Simulation summary

Calculations on CaRhIn (space group P-62m) with r2SCAN meta-GGA yield a Ca 3d partial density of states at the Fermi level per eV per Ca atom of 0.20, a Rh 4d partial density of states at the Fermi level per eV per Rh atom of 0.45, an In 5s partial density of states at the Fermi level per eV per In atom of 0.076 and an In 5p partial density of states at the Fermi level per eV per In atom of 0.46. Calculations on Zr2IrGa (space group No. 11) with r2SCAN meta-GGA yield a Zr 4d partial density of states at the Fermi level per eV per Zr atom of 0.70, an Ir 5d partial density of states at the Fermi level per eV per Ir atom of 0.26, a Ga 4s partial density of states at the Fermi level per eV per Ga atom of 0.019 and a Ga 4p partial density of states at the Fermi level per eV per Ga atom of 0.26. Calculations on Sr10Si6F (space group No. 121) with r2SCAN meta-GGA yield a Sr 4d partial density of states at the Fermi level per eV per Sr atom of 0.28, a Si 3p partial density of states at the Fermi level per eV per Si atom of 0.63 and a F 2p partial density of states at the Fermi level per eV per F atom of 0.006. With r2SCAN meta-GGA, we obtain for Ti2Pd9Ge (space group No. 123) a Ti 3d partial density of states at the Fermi level per eV per Ti atom of 0.28, a Pd 4d partial density of states at the Fermi level per eV per Pd atom of 0.073, a Ge 4s partial density of states at the Fermi level per eV per Ge atom of 0.018 and a Ge 4p partial density of states at the Fermi level per eV per Ge atom of 0.41. With r2SCAN meta-GGA, we obtain for Mg3PtGa (space group No. 14) a Pt 5d partial density of states at the Fermi level per eV per Pt atom of 0.13, a Ga 4s partial density of states at the Fermi level per eV per Ga atom of 0.060 and a Ga 4p partial density of states at the Fermi level per eV per Ga atom of 0.61. Calculations on Ca3Zn2Al7 (space group R-3m) with r2SCAN meta-GGA yield a Ca 3d partial density of states at the Fermi level per eV per Ca atom of 0.38, a Zn 3d partial density of states at the Fermi level per eV per Zn atom of 0.011 and an Al 3p partial density of states at the Fermi level per eV per Al atom of 0.30. Calculations on SrYPd10 (space group No. 47) with r2SCAN meta-GGA yield a Sr 4d partial density of states at the Fermi level per eV per Sr atom of 0.17, an Y 4d partial density of states at the Fermi level per eV per Y atom of 0.23 and a Pd 4d partial density of states at the Fermi level per eV per Pd atom of 0.99. Calculations on Ba4Bi3CuO12 (space group I4/mmm) with r²SCAN+U yield a Ba 5d partial density of states at the Fermi level per eV per Ba atom of 0.001, a Bi 6s partial density of states at the Fermi level per eV per Bi atom of 0.074, a Bi 6p partial density of states at the Fermi level per eV per Bi atom of 0.012, a Cu 3d partial density of states at the Fermi level per eV per Cu atom of 0.27 and an O 2p partial density of states at the Fermi level per eV per O atom of 0.047. With r2SCAN meta-GGA, we obtain for BaPt2Ga2 (space group No. 14) a Ba 5d partial density of states at the Fermi level per eV per Ba atom of 0.41, a Pt 5d partial density of states at the Fermi level per eV per Pt atom of 0.19, a Ga 4s partial density of states at the Fermi level per eV per Ga atom of 0.053 and a Ga 4p partial density of states at the Fermi level per eV per Ga atom of 0.40. Calculations on Ca3Pd2Al3 (space group No. 62) with r2SCAN meta-GGA yield a Ca 3d partial density of states at the Fermi level per eV per Ca atom of 0.37, a Pd 4d partial density of states at the Fermi level per eV per Pd atom of 0.17 and an Al 3p partial density of states at the Fermi level per eV per Al atom of 0.63. With r²SCAN+rVV10, we obtain for La4BiTe2S (space group No. 10) a La 5d partial density of states at the Fermi level per eV per La atom of 0.72, a La 4f partial density of states at the Fermi level per eV per La atom of 0.15, a Bi 6s partial density of states at the Fermi level per eV per Bi atom of 0.003, a Bi 6p partial density of states at the Fermi level per eV per Bi atom of 0.096, a Te 5s partial density of states at the Fermi level per eV per Te atom of 0.003 and a Te 5p partial density of states at the Fermi level per eV per Te atom of 0.074. With r2SCAN meta-GGA, we obtain for Hf6GeSb2 (space group No. 189) a Hf 5d partial density of states at the Fermi level per eV per Hf atom of 0.38, a Ge 4s partial density of states at the Fermi level per eV per Ge atom of 0.008, a Ge 4p partial density of states at the Fermi level per eV per Ge atom of 0.047, a Sb 5s partial density of states at the Fermi level per eV per Sb atom of 0.004 and a Sb 5p partial density of states at the Fermi level per eV per Sb atom of 0.053.